Calculated properties

formula	space group	theory	states at Fermi level with spin-orbit coupling [per eV per atom]
Ba$_{2}$PtAuZn$_{6}$	Fm$\bar{3}$m	r²SCAN	0.52